First-principles data

LuGaC (Cmcm) by PBEsol → phonon-limited resistivity at 300 K along the best direction 12.68 μΩ cm, ratio of the highest to the lowest resistivity by direction 3.03, phonon-limited resistivity at 77 K by Ziman's formula 2.90 μΩ cm, rise of the phonon-limited resistivity with temperature at 300 K 0.41 % per K, Drude lifetime of the electrons at 300 K 27.4 fs, plasma energy in PBEsol 2.90 eV
Pd2Al3Ge4 (I4/mmm) by PBEsol → net moment 0.00 μB per atom
ordered Na0.5Li0.5Au2 (F-43m) by PBEsol → resistivity at 300 K 11.2 μΩ cm
BaMg2Se2S (Cmc21) by r²SCAN → volume 30.1 Å³ per atom
Tl4BaV2O8 (R-3m) by G0W0 with spin-orbit coupling → computed band gap 3.98 eV
Zr2NBr2 (P-3m1) by r2SCAN+rVV10 → density 6.04 g/cm³, cohesive energy 5.64 eV/atom, states at Fermi level 0.27 per eV per atom
InAl2N3 (P63mc) by r2SCAN+rVV10 → density 4.87 g/cm³, cohesive energy 5.14 eV/atom
TiSi (Cmcm) by r²SCAN → net moment 0.00 μB per atom